DFT results

formula	space group	system	functional	remark	result	experimental value
TlCdBiCl<sub>6</sub>	P312, #149	-	AM05	-	orientationally averaged electronic relative permittivity ε<sub>r</sub>,∞ 3.606; static refractive index n(0) averaged over directions 1.899; birefringence (n<sub>e</sub> − n<sub>o</sub>) -0.092	-
Zn3AsBrCl2	Pm	-	DFT (PBEsol)	doubtful	orientationally averaged electronic relative permittivity ε<sub>r</sub>,∞ 4.926; static refractive index n(0) averaged over directions 2.219	-
NaTaN<sub>2</sub>	I-42d, #122	-	DFT (PBEsol)	-	orientationally averaged electronic relative permittivity ε<sub>r</sub>,∞ 5.627; static refractive index n(0) averaged over directions 2.372; birefringence (n<sub>e</sub> − n<sub>o</sub>) 0.187	-
MgGaAlSe2Te2	P1	-	DFT (PBEsol)	-	orientationally averaged electronic relative permittivity ε<sub>r</sub>,∞ 7.420; static refractive index n(0) averaged over directions 2.724	-
YLu<sub>3</sub>O<sub>8</sub>	Cm, #8	-	r2SCAN+D3(BJ)-ATM	-	orientationally averaged electronic relative permittivity ε<sub>r</sub>,∞ 3.947; static refractive index n(0) averaged over directions 1.987	-
ScWN<sub>3</sub>	P2<sub>1</sub>/m, #11	-	DFT (PBEsol)	doubtful	orientationally averaged electronic relative permittivity ε<sub>r</sub>,∞ 8.920; static refractive index n(0) averaged over directions 2.987	-
NaScOsH<sub>6</sub>	F-43m, #216	on the lattice of NaLaOsH6	HLE16	-	orientationally averaged electronic relative permittivity ε<sub>r</sub>,∞ 6.921; static refractive index n(0) averaged over directions 2.631; birefringence (n<sub>e</sub> − n<sub>o</sub>) 0.000	-
Ga<sub>6</sub>PAs<sub>5</sub>	C222, #21	-	DFT (PBEsol)	doubtful	orientationally averaged electronic relative permittivity ε<sub>r</sub>,∞ 13.38; lattice thermal conductivity at 300 K, averaged over x, y and z 28.49 W/(m K); mean phonon thermal conductivity κ<sub>ph</sub> at 300 K, excluding phonon-isotope scattering 28.89 W/(m K); static refractive index n(0) averaged over directions 3.657	-
Tl<sub>2</sub>HSBr	P4mm, #99	-	DFT-LDA	doubtful: differences from other cells or methods may come from unequal k-meshes, smearings or other settings	orientationally averaged electronic relative permittivity ε<sub>r</sub>,∞ 7.476	-
SrPb<sub>5</sub>Se<sub>6</sub>	C2/m, #12	-	DFT (PBEsol)	doubtful	orientationally averaged electronic relative permittivity ε<sub>r</sub>,∞ 16.27; static refractive index n(0) averaged over directions 4.034	-
ScCuS<sub>2</sub>	P-42<sub>1</sub>m, #113	-	DFT (r2SCAN)	doubtful	orientationally averaged electronic relative permittivity ε<sub>r</sub>,∞ 9.671; static refractive index n(0) averaged over directions 3.110	-
3C-silicon carbide	F-43m, #216	-	DFT-LDA	-	orientationally averaged electronic relative permittivity ε<sub>r</sub>,∞ 6.966; static refractive index n(0) averaged over directions 2.639; birefringence (n<sub>e</sub> − n<sub>o</sub>) 0.000	electronic permittivity = 6.38 (3C, infrared transmission), refractive index = 2.7104 (cubic, at 467 nm, 300 K, high purity, defect free); SiC (hexagonal (synthetic moissanite), P63mc): size of the birefringence = 0.043 (single crystal, at 589 nm)